First-principles data

| formula | space group | theory | EFG tensor eigenvalue V_zz for V [×10²¹ V/m²] | asymmetry parameter η of the V EFG tensor | size of the V NMR quadrupolar coupling C_Q [MHz] | highest nuclear quadrupole resonance frequency of vanadium [MHz] | EFG tensor eigenvalue V_zz for S [×10²¹ V/m²] | asymmetry parameter η of the S EFG tensor |
|---|---|---|---|---|---|---|---|---|
| β-VO(SO4) | Pnma | r²SCAN+U | 1.31 | 0.68 | 1.65 | 0.336 | -1.42 | 0.97 |